First-principles data

| Formula | Symmetry | Case | Functional | Remark | Result |
|---|---|---|---|---|---|
| W | Im-3m | Ge migration by the vacancy mechanism, path: the lowest for long-range travel, on W's site, paired with a vacancy of W | PBEsol | - | migration barrier 2.05 eV |
| hydroxylated monoclinic HfO2(-111), with 2.3 terminal OH and 2.3 bridging OH per nm² | - | etch step *Hf + *OH + HCl(g) + H2O(g) → *Hf-Cl + H2O(g) + H2O(g) (HCl turning OH into H2O, with H2O as the proton's relay), 1.31 nm² cell | r²SCAN+rVV10 | not checked against measurements; a better way to the gas may need less | desorption energy of both gaseous products 2.68 eV |